First-principles data

Formula, Symmetry, Functional, Density of states within about 0.4 eV of the Fermi level [states/eV per atom], Energy of mixing from CaPdAl2Ge and CaPdAl2Si in the I4mm structure [meV/atom]
Al₄Pd₂Ca₂SiGe, #38, LAK, 0.226, 0.705